Calculated properties

Ca2Tl2S2BrCl [Pm] was studied in PET-OMat-S (machine-learned potential) (remark: doubtful: it includes the strain energy of another functional's geometry), where its energy of mixing from CaTlSCl and CaTlSBr in the R3m structure equals 0.052 meV/atom.